Crystal	Space group	Method	N(E<sub>F</sub>) [per eV per atom]
CoPtSb6	C2/m	r2SCAN+rVV10	0.41